First-principles data

| compound | space group | case | functional | remark | result |
|---|---|---|---|---|---|
| heterobilayer of WS2 stacked on polar α-In2Se3 | - | √7×√7 on 2×2 cells, rotated by 19°, the polar layer strained to fit, the polar layer's dipole towards WS2, which lies on its fourfold side | HSE06 on r2SCAN+rVV10 geometries | not checked against measurements | calculated E_g 1.43 eV |
| AlH2(dmap) adsorbed on Al-terminated NiAl(100) | - | dmap: 1-dimethylamino-2-propoxide | detailed balance with unit sticking on RPBE//rev-vdW-DF2 | the same calculation in rev-vdW-DF2 missed its lab check on binding energies | log10 of the desorption rate constant in s⁻¹ at 200 °C -1.6; log10 of the desorption rate constant in s⁻¹ at 300 °C 2.0; log10 of the desorption rate constant in s⁻¹ at 400 °C 4.4 |
| bulk AlSb (F-43m) in which Sn substitutes for 6.25% of the Al (N_Sn = 1.1×10²¹ cm⁻³) | - | regular array of uncharged dopant atoms, r2SCAN+rVV10-optimized cell of the undoped host, spin-orbit effects omitted | DFT (r2SCAN) | not checked against measurements; its carriers are neither clearly free nor bound; the conduction band edge is ill-defined | ΔE of the lowest split CBM level (doped minus undoped) -0.280 eV; spectral weight carried by the lowest level arising from the conduction-band-edge splitting 39 %; change in energy on doping of the second-lowest level arising from the conduction band edge splitting 0.043 eV; Bloch spectral weight of the next-to-lowest level of the split CB edge 57 % |
| rock-salt phase of AlN containing 2.08 at.% Si (cation basis) and 2.08 at.% C (anion basis) | - | zero pressure, one Al47SiCN47 SQS | HSE06 on r2SCAN+rVV10 geometries | this method missed its lab check | calculated E_g (counting any defect levels) 5.25 eV |
| a-Ga-Zn-O (cation ratio Ga:Zn = 1:2) | - | Zn atom (bonded to 4 O; 3.85 Å from the defect) at an O vacancy (charge +2; the missing O was bonded to 2 Ga and 2 Zn; nearest metals Zn at 2.1 Å, Ga at 2.2 Å, Ga at 2.5 Å, Zn at 2.6 Å and Zn at 3.1 Å) | DFT (r2SCAN) | such values missed their lab check; a learned potential made the glass; includes a lasting rearrangement of the glass | C_Q(⁶⁷Zn) 23.1 MHz; EFG tensor asymmetry 0.75 |
| bare Al(111) | - | band of the Mo-F stretch of F bonded to Mo (mixed with the Al-F stretch of F bonded to Al and Mo; one mode per cell) at the reacting site after the step MoF6 → MoF5* + F*, 1.1 nm² cell | DFT (PBEsol) | the product may have lower forms | bond length averaged over the stretching bonds 1.888 angstrom |
| hafnon (HfSiO4) | - | La-B pair (La_Hf–B_Si), charge -1, Cs symmetry, local vibrational mode: the highest of 2, in a phonon gap | RPBE at r2SCAN's lattice | its lab check passed, but had no case like this | harmonic wavenumber 772 cm^-1 |
| GaAs | - | Zr atom occupying a Ga lattice site (Zr_Ga), charge 0, spin 1/2, about D2 symmetry, nucleus: As with 4 Ga at 2.44 to 2.45 Å, 6.22 Å from the atom with the most spin, mean of 4 alike | PBEsol on HSE06 geometries | - | eQV_zz/h at the ⁷⁵As nucleus -5.10 MHz; Voronoi spin population of the atom 0.005 electrons |
| a bilayer of SnSSe (S-Sn-Se from the bottom) in AbC BaC stacking | - | sites lettered from the bottom, anions in capitals | rev-vdW-DF2 | not checked against measurements | electrostatic potential of the top vacuum region relative to the bottom one 499.1 mV; ω_shear (rigid layers) 20.8 cm^-1; interlayer breathing mode frequency in the rigid-layer approximation 29.5 cm^-1 |
| zinc-blende InP | F-43m | P on In's site, net spin 0 μB at charge +2 and 1 μB at charge +1 | hybrid DFT (HSE06) | - | generalised configuration coordinate offset ΔQ between the +2 and +1 charge states 3.73 amu^½ Å; largest atomic displacement between the +2 and +1 charge states 0.28 angstrom |
| α-Al2O3 | R-3c | Hf on Al's site next to a vacancy of Al, charge 0, spin 1, about C1 symmetry, nucleus: O with 4 Al at 1.85 to 2.10 Å, 5.55 Å from the atom with the most spin | PBEsol on HSE06 geometries | - | isotropic ¹⁷O hyperfine constant A_iso -12.7 MHz; axial component of the ¹⁷O hyperfine tensor, (A∥ − A_iso)/2 -12.8 MHz; C_Q(¹⁷O) 3.39 MHz; Voronoi spin population of the atom 0.156 electrons |
| gaseous In(EtCp)Me | - | name: (ethylcyclopentadienyl)(methyl)indium | G0W0@ωB97X-D3(BJ)//ωB97X-D3(BJ) | not checked against measurements | IE of occupied level 1, numbered from the top with degenerate levels merged 6.5 eV; IE of occupied level 2, numbered from the top with degenerate levels merged 8.1 eV; IE of occupied level 3, numbered from the top with degenerate levels merged 8.3 eV; IE of occupied level 4, numbered from the top with degenerate levels merged 8.7 eV; IE of occupied level 5, numbered from the top with degenerate levels merged 10.0 eV; IE of occupied level 6, numbered from the top with degenerate levels merged 10.8 eV |
| (0001) surface of β-Si3N4 covered with NH2 (6.0 nm⁻²) and NH (6.0 nm⁻²) | - | reaction N-Zr(NEtMe)3* + N2H4 → N-Zr(NEtMe)2(NHNH2)* + HNEtMe (co-reactant's ligand exchange; following N-H* + Zr(NEtMe)4 → N-Zr(NEtMe)3* + HNEtMe; the grafted Zr is bonded to one NH and one NH2 of the surface), simulation box cross-sectional area: 1.50 nm2 | r2SCAN+rVV10 | not checked against measurements; includes a rearrangement of the surface | adsorption energy E_ads of the reactant (negative = exothermic) -0.86 eV |
| an O vacancy with added F near the interface of amorphous Al2O3 on β-Ga2O3(-201) | - | 3.3 Å into the β-Ga2O3 from interface 1 | hybrid DFT (HSE06) | one site in one model; not checked against measurements | binding energy (positive if bound) relative to interstitial F 4.5 Å into the β-Ga2O3 (Fermi level at the VBM of β-Ga2O3) 4.69 eV; binding energy (positive if bound) relative to interstitial F 4.5 Å into the β-Ga2O3 (Fermi level at mid-gap of β-Ga2O3) 4.69 eV; binding energy (positive if bound) relative to interstitial F 4.5 Å into the β-Ga2O3 (Fermi level at the CBM of β-Ga2O3) 2.42 eV |
| Ag | Fm-3m | 1/2⟨110⟩ edge dislocation with an B interstitial, dislocation with b = 1/2⟨110⟩ lying along ⟨112⟩ in the (111) slip plane, defect–image distance 9.9 Å along the line | DFT (PBEsol) | the same calculation in r2SCAN missed its lab check | defect–dislocation binding energy, positive for attraction 0.29 eV |
| SiMe3Cl adsorbed on bare 4H-SiC(11-20) | - | not dissociated, surface concentration 0.93E14 cm-2 | r2SCAN+rVV10 | this method missed its lab check; at best metastable, as a reacted form is lower in r2SCAN+rVV10 | adsorption energy E_ads (negative = exothermic) -0.89 eV |
| a-In-Zn-O (cation ratio In:Zn = 1:2) | - | O atom (bonded to 2 In and 1 Zn; 3.33 Å from the defect) at interstitial H (charge -1; as a hydroxyl; nearest metals Zn at 2.4 Å, Zn at 2.5 Å, In at 2.9 Å, Zn at 3.0 Å and In at 3.1 Å) | HSE06 on r2SCAN geometries | such values missed their lab check; a learned potential made the glass; it may ionize in a larger cell; metals trap two of the electrons, and in HSE06 such forms are almost never as stable as charge +1; includes a lasting rearrangement of the glass | ¹⁷O quadrupolar coupling constant C_Q 1.52 MHz |
| a-In-Ga-O (cation ratio In:Ga = 2:1) | - | O atom (bonded to 3 In; 3.47 Å from the defect) at an O vacancy (charge 0; the missing O was bonded to 2 In and 1 Ga; nearest metals In at 1.9 Å, In at 2.1 Å, Ga at 2.2 Å, In at 3.6 Å and In at 3.6 Å) | LAK on r2SCAN geometries | such values missed their lab check; a learned potential made the glass; it may ionize in a larger cell | ¹⁷O quadrupolar coupling constant C_Q 3.76 MHz |
| TaC | Fm-3m | Br_i migration, Br_C at rest (C ejected), p(HBr) = p(H2) = 1 bar, infinite dilution, compound formation suppressed | RPBE + harmonic transition-state theory on rescaled r2SCAN geometries and vibrations | not checked against measurements; the small cell strains the interstitial, raising its energy; the small cell strains the saddle, raising its energy; a lower path may have been missed | log₁₀ of the permeability Φ (atoms m⁻¹ s⁻¹) at 100 °C -191.5; log₁₀ of the permeability Φ (atoms m⁻¹ s⁻¹) at 400 °C -98.7; log₁₀ of the permeability Φ (atoms m⁻¹ s⁻¹) at 800 °C -55.6 |
| gas-phase dissociative electron attachment e⁻ + LaEt2(OH) → LaEt2 + OH⁻ | - | - | B2GP-PLYP-D3(BJ)//ωB97X-D3(BJ) | not checked against measurements | thermochemical reaction threshold ΔE(0 K) 3.62 eV |
| amorphous phase of In-Ga-Zn-O with 3:1:2 cation stoichiometry | - | O atom (bonded to 2 In, 1 Ga and 1 Zn; 3.43 Å from the defect) at an O vacancy holding two H (charge +2; as one H on metal and a hydroxyl; the missing O was bonded to 4 In; nearest metals In at 2.1 Å, In at 2.3 Å, In at 2.3 Å, In at 2.6 Å and Ga at 3.5 Å) | DFT (r2SCAN) | not checked against measurements; a learned potential made the glass; without the cell's charged background, about 0.2 eV higher per unit of positive charge; with the core hole its sign may differ | O 1s XPS binding energy shift (initial-state approximation) referenced to the mean of all O sites in the defect-free film 0.68 eV; O 1s binding energy shift in the initial-state approximation, relative to the same atom without the defect 0.01 eV |
| amorphous In-Ga-Zn oxide (In:Ga:Zn = 3:1:1) | - | In atom (with a share of the trapped electrons; neighbours O at 2.17, 2.18 and 2.19 Å; nearest metal Zn at 3.01 Å; 1.89 Å from the defect) at an O vacancy with one H 2.7 Å away (charge -1; as H on metal; the missing O was bonded to 4 In; the metals nearest to the vacant site are In at 1.9 Å, In at 2.3 Å, In at 2.6 Å, In at 2.7 Å and In at 2.8 Å) | r2SCAN ΔSCF | not checked against measurements; a learned potential made the glass; it may ionize in a larger cell; metals trap two of the electrons, and in HSE06 such forms are almost never as stable as charge +1; without the cell's charged background, about 0.2 eV higher per unit of positive charge | In 3d XPS binding energy shift vs. the mean over In atoms in the defect-free film -0.62 eV |
| amorphous InGaZnO4 surface with 6.9 OH groups per nm² | - | band of the Si-H stretch of SiH2 bonded to N and O (the higher in wavenumber of 2 such; one mode per cell) at the reacting site before the step O-SiH2(NHtBu)* + H2O → O-SiH2(OH)* + tBuNH2 (earlier: SiH2(NHtBu)2 binds at O-H and loses NHtBu as tBuNH2), computational cell 1.2 nm² in area | r2SCAN+rVV10 | such values missed their lab check in r2SCAN+rVV10; one small patch, and a learned potential made the glass | harmonic wavenumber 2243 cm^-1; band position with Morse anharmonic correction 2167 cm^-1; harmonic frequency with H replaced by D 1614 cm^-1 |
| AlH3 on Al-terminated Ni2Al3(10-11) | - | - | RPBE//rev-vdW-DF2 | the same calculation in rev-vdW-DF2 missed its lab check | E_ads (negative if bound) -1.95 eV; formation energy with respect to solid Al and gas-phase H2 -0.66 eV |